Calculated properties

| Compound | Space group | Method | Calculated band gap [eV] |
|---|---|---|---|
| MgAl₂SiN₄ | Pc, monoclinic | DFT (r2SCAN) | 4.62 |
| Lu3O4Cl | Cmcm | DFT (r2SCAN) | 4.61 |